First-principles data

## Ti3SiC4 (space group P-43m, No. 215)
GFN1-xTB (tight binding) results
cell volume per atom: 11.6 Å³ per atom

## Mg3Cd3SeTe5 (space group P3m1, No. 156), (10-10) in-plane biaxial strain of +3.6%
PET-MAD-S 1.6 (machine-learned potential) results
cell volume per atom: 34.6 Å³ per atom